DFT results

Formula	Symmetry	Case	Functional	Remark	Result
AlInPSb	Cm	-	r2SCAN+SOC	doubtful	effective mass of electrons 0.15 m_e
BaPt2Li4	I4/mmm	-	vdW-DF-cx	-	electronic DOS in a window of about ±0.2 eV centered on the Fermi energy 0.505 states/eV per atom
ScZrCu6	#123	-	optB86b-vdW	-	electronic DOS in a window of about ±0.2 eV centered on the Fermi energy 0.901 states/eV per atom
CaNbVO6	#8	-	GGA-PBEsol	-	atomic volume 13 Å³ per atom
AgLaPtAu	R3m	-	PET-MAD-S 1.6 (machine-learned potential)	-	minimum optical phonon frequency ω_min at the Γ point (imaginary modes negative) 48.38 cm-1
Ti5Cu3	P-4m2	-	GGA-PBEsol	-	atomic volume 14 Å³ per atom
HfZrSe3Te	#156	-	MS0	-	theoretical energy gap 0.0 eV
Zr2CuH2	#139	constrained to the Zr2PdH2 lattice	SevenNet-0 (machine-learned potential)	without LO-TO splitting	highest optical phonon frequency at Γ 953 cm-1